amorphous SiO2 with one OH group to six Si (modelled as Si36O75H6), reaction Si-OH + HF → Si-F + H2O of one molecule with one Si-OH bond, at one 1.61 Å bond picked as typical, with the attacked Si bonded to 4 O, and the leaving O to 1 H and 1 Si at an angle of 127° to the bond by r2SCAN+rVV10 (remark: this method missed its lab check on reaction energies; the glass is a bond-switching model) → E(reacted glass) + E(gas-phase by-product) − E(pristine glass) − E(gas-phase reactant) -0.28 eV
oxygen segregated at the Ir(111)∥Ti(0001) coincidence interface, one solute per 1.02 nm² of interface, lattice-matched at 16:13 surface cells with a 13.9° twist, mismatch strain of 2.7% and 2.7% taken up by Ti by RPBE (remark: not checked against measurements; an idealized interface, with no sites tried inside the Ti; the interface's composition is only metastable; a lower structure may exist; a lower, rearranged form isn't counted) → lowest segregation energy, referenced to a substitutional site in bulk Ir (negative values favour segregation) -6.29 eV
amorphous InGaZnO4, Zn atom (bonded to 4 O; 3.69 Å from the defect) at an O vacancy (charge +2; the missing O was bonded to 1 Ga and 2 Zn; nearest metals Zn at 1.9 Å, Ga at 2.1 Å, Zn at 2.6 Å, Zn at 2.8 Å and Zn at 3.3 Å) by LAK on r2SCAN geometries (remark: such values missed their lab check; a learned potential made the glass) → ⁶⁷Zn quadrupolar coupling constant C_Q 37.3 MHz
hydroxylated α-Al2O3(0001) (15.3 bridging OH/nm²), Hf atom (bonded to 4 F, and to 3 O of the surface) of intact adsorbed HfF4, 0.73 nm⁻² coverage by r2SCAN ΔSCF on r2SCAN+rVV10 geometries (remark: not checked against measurements; less sure for a transition metal in a compound) → Hf 4f7/2 XPS peak shift in binding energy, referenced to Hf with 4 bonded F neighbours in HfF4 vapour -4.36 eV, Hf 4f7/2 XPS shift due to initial-state effects, relative to Hf with 4 bonded F neighbors in HfF4 vapor -2.84 eV, final-state term of ΔBE(Hf 4f7/2) vs. gas-phase HfF4 (reference Hf bonded to 4 F) -1.52 eV
O-deficient t-ZrO2 (P42/nmc) with 3.12% of O sites vacant and uncompensated, no external stress, supercell composition Zr32O62 by r²SCAN (remark: not checked against measurements) → calculated electronic band gap (counting any defect levels) 1.32 eV
O2* → 2 O* on acac-precovered Ru(0001) (2.5 acac/nm²), 1.59 nm² cell, acac: acetylacetonate by harmonic transition-state theory on RPBE//rev-vdW-DF2 (remark: the barrier may be far too high, as the top wasn't joined to the reactant; any barrier to entering the layer is left out; no saddle, as the path falls straight to the products) → decadic logarithm of the reactive sticking coefficient at 300 °C in the absence of blocking by the layer 0.0
Si(110), with one H on each top Si atom, reaction AsH3 → AsH2* + H* (opening one of the surface's Si-Si bonds), 1.25 nm² cell by optB88-vdW//r2SCAN+rVV10 (remark: r2SCAN+rVV10 missed its lab check on barriers) → activation barrier relative to the adsorbed state 2.15 eV, ETS relative to the separated reactants 1.94 eV
t-Hf0.5Zr0.5O2 (P42/nmc), film constrained in plane to the (101) net of the polar phase, biaxially strained by -1%, own lowest-energy orientation, alloy modeled by one Hf16Zr16O64 SQS by r2SCAN+rVV10 → Hf effective coordination number 6.6, average bond distance of Hf to its bonded neighbors 2.135 Å, Zr effective coordination number 6.7, average bond distance of Zr to its bonded neighbors 2.147 Å, O effective coordination number 3.3, average bond distance of O to its bonded neighbors 2.141 Å
amorphous SiO2 with 4.1 OH/nm², reaction [C5H13O2Si]* + Ru(tmm)(CO)3 → [C5H13O2Si]Ru(tmm)(CO)2* + CO (Ru(tmm)(CO)3 = tricarbonyl(trimethylenemethane)ruthenium) at a full inhibitor layer of trimethoxy(propyl)silane (bound by Si(nPr)(OMe)3 + H* → SiC5H13O2* + CH4O; 2.8 per nm²), supercell area 1.45 nm², p_gas = 10 Pa by transition-state theory on optB88-vdW//r2SCAN+rVV10 (remark: not checked against measurements; one patch of a glass that a learned potential made; the separated products may be too high; the slab has a lower form; with estimated vibrations) → −kB d ln k_des/d(1/T) of the gaseous product at 250 °C 0.23 eV, lg(k_des/s⁻¹) for gaseous product desorption, T = 250 °C 11.2
the reaction Mo((CH3)3CN)2(N(CH3)2)(NH)* → Mo((CH3)3CN)2(N(CH3)2)N* + H* on Mo/N-terminated β-Mo2N(001) by optB88-vdW//rev-vdW-DF2 (remark: this method puts whole depositions too far uphill; the program warned about an electronic state) → ΔrE for separately adsorbed species 0.14 eV
bare Cu2O(111), ordered monolayer of the thiol C10H5F17S (R-SH → RS* + H*, R = 1H,1H,2H,2H-perfluorodecyl, H* on a surface anion), 2.15 molecules per nm², 2 per cell by rev-vdW-DF2 (remark: a non-stoichiometric surface may be more stable; includes a rearrangement of the surface) → number of gauche defects in the tails 0 per cell, ⟨N_bonds⟩ (molecule–surface) 2.5 per molecule, average S–Cu bond length (molecule–surface) 2.24 Å
amorphous In-Zn oxide (In:Zn = 2:1), O atom (bonded to 3 In and 1 Zn; 2.87 Å from the defect) at interstitial H (charge -1; as a hydroxyl; nearest metals In at 2.5 Å, Zn at 2.6 Å, In at 2.7 Å, In at 2.9 Å and In at 2.9 Å) by r²SCAN (remark: not checked against measurements; a learned potential made the glass; it may ionize in a larger cell; metals trap two of the electrons, and in HSE06 such forms are almost never as stable as charge +1; includes a lasting rearrangement of the glass; without the cell's charged background, about 0.2 eV higher per unit of positive charge; with the core hole its sign may differ) → initial-state chemical shift of the O 1s binding energy from its mean in the defect-free film -0.03 eV, initial-state ΔBE(O 1s) vs. the same atom without the defect 0.01 eV
a Si dangling bond (backed by two Si and one O) near the interface of Al2O3 on Si(001), 0.6 Å into the Si from interface 1, the upper (001) face of Si against Al2O3, total charge 0, reaction: Si-H + HF → Si-F + H2 by r2SCAN+rVV10 (remark: one path at one site in one model; not checked against measurements) → IS energy vs. isolated neutral passivated site + HF(g) -0.75 eV, transition state (TS) energy with the non-interacting neutral passivated defect and HF gas molecule as the reference 0.89 eV, EFS relative to isolated neutral passivated site + HF(g) -0.55 eV, ΔE(∞), reactants and products each at infinite separation -1.20 eV
a shorted capacitor of polar (Pca21) Hf0.5Zr0.5O2 (001) between SrO-ended SrVO3(001) electrodes, 8 cation planes thick, ordered alloy, cubic perovskite SrVO3 strained to fit the film, abrupt single-domain model, polarization counted from cubic fluorite by spin-polarized r2SCAN+rVV10 on geometries relaxed without spin (remark: the same calculation in HSE06 missed its lab check; the electrode is strained by up to 6.8%; sensitive to spin) → electron SBH at the interface on the tail side of the polarization vector 1.95 eV, conduction-band offset from the electrode Fermi level (P toward the interface) 2.33 eV, EF − EV at the interface that the polarisation points away from 2.67 eV, hole injection barrier at the electrode to which the polarization points 2.29 eV
V_O near the interface of m-HfO2 (001) over amorphous SiO2, 4.6 Å from interface 2 in a-SiO2, coordinated by 2 Si by r²SCAN (remark: one site in one model; shallow levels aren't counted) → most stable charge state for EF at the valence band maximum of monoclinic HfO2 2 e, stable charge with the Fermi level at the CBM of monoclinic HfO2 0.00 e
oxidative addition (OA) saddle point of the gas-phase reaction RhCl(CO) + SiH2Cl2 → RhH(SiHCl2)Cl(CO), triplet pathway, step 2 of 2 by ωB97X-D3(BJ) → scissile Si–H bond distance 3.53 Å, Mayer bond order of the Si–H bond broken in the reaction 0.00, Rh–Si distance (bond formed in the reaction) 2.28 Å, Mayer bond order of the new Rh–Si bond made by the reaction 0.97, Rh–H distance (bond formed in the reaction) 1.67 Å, Mayer bond order of the new Rh–H bond made by the reaction 0.81